a vacancy of Se beside a vacancy of Se in the same plane in free-standing monolayer 1T-PtSe2 / rev-vdW-DF2 (remark: depends on the cell's size; not checked against measurements) / formation energy when neutral (from solid Se) 3.73 eV / formation energy when neutral (Pt-rich) 2.85 eV / formation energy when neutral (Se-rich) 3.73 eV
an adatom of In on free-standing monolayer 2H-WSe2 / rev-vdW-DF2 (remark: not checked against measurements) / formation energy when neutral (from solid In) 1.46 eV
P_Se in a penta-PdSe₂ single layer without substrate / r2SCAN+rVV10 (remark: a lower bound, as the guest's own compounds aren't counted; not checked against measurements) / formation energy when neutral (Se-rich, with P from black P) 0.60 eV / formation energy when neutral (Pd-rich, with P from black P) 0.34 eV
OH_S defect in free-standing single-layer 2H-MoS₂ / HSE (remark: a lower bound, as the guest's own compounds aren't counted; not checked against measurements) / formation energy when neutral (Mo-rich, with O from O2 gas and H from H2 gas) -1.62 eV / formation energy when neutral (S-rich, with O from O2 gas and H from H2 gas) -0.16 eV
F substitutional at the S site of freestanding single-layer 2H-WS₂ / rev-vdW-DF2 (remark: a lower bound, as the guest's own compounds aren't counted; not checked against measurements) / formation energy when neutral (W-rich, with F from F2 gas) -1.30 eV / formation energy when neutral (S-rich, with F from F2 gas) -0.06 eV
Mo on Si's site in free-standing monolayer MoSi2N4 / r2SCAN+rVV10 (remark: not checked against measurements) / formation energy when neutral (from bcc Mo and diamond-structure Si) 4.57 eV
lithium adatom on a free-standing trigonal-prismatic (2H) MoSe₂ monolayer / HSE (remark: depends on the cell's size; not checked against measurements) / formation energy when neutral (from bcc Li) 0.07 eV
interstitial Ni inside the layer in free-standing monolayer 2H-MoTe2 / rev-vdW-DF2 (remark: not checked against measurements) / formation energy when neutral (from fcc Ni) 0.83 eV
an adatom of H on free-standing monolayer GaSe / HSE (remark: the same atoms are lower as another defect; not checked against measurements) / formation energy when neutral (from H2 gas) 1.98 eV
Hf_S in free-standing monolayer 1T-HfS₂ / HSE (remark: not checked against measurements) / formation energy when neutral (from hcp Hf and α-S) 5.58 eV / formation energy when neutral (Hf-rich) 2.92 eV / formation energy when neutral (S-rich) 10.90 eV
Si on an outer site of N in free-standing monolayer WSi2N4 / HSE (remark: depends on the cell's size; not checked against measurements) / formation energy when neutral (from diamond-structure Si and N2 gas) 5.40 eV
in-plane S divacancy in free-standing puckered monolayer GeS / rev-vdW-DF2 (remark: the same atoms are lower as another defect; not checked against measurements) / formation energy when neutral (from α-S) 3.77 eV / formation energy when neutral (Ge-rich) 2.84 eV / formation energy when neutral (S-rich) 3.77 eV
a vacancy of Te in free-standing monolayer 2H-WTe2 / rev-vdW-DF2 (remark: not checked against measurements) / formation energy when neutral (from solid Te) 2.31 eV
K adatom defect in free-standing monolayer InSe / rev-vdW-DF2 (remark: depends on the cell's size; not checked against measurements) / formation energy when neutral (from bcc K) -1.28 eV
free-standing GaS monolayer with Cu at the Ga site / rev-vdW-DF2 (remark: not checked against measurements) / formation energy when neutral (from fcc Cu and solid Ga) 1.70 eV
gold adatom on free-standing single-layer 1T-ZrSe₂ / rev-vdW-DF2 (remark: not checked against measurements) / formation energy when neutral (from fcc Au) 1.48 eV